Computed values

MGGAC run on ScInSe₃ (space group P2₁/m) (remark: doubtful) finished: conduction-band effective mass = 0.77 mₑ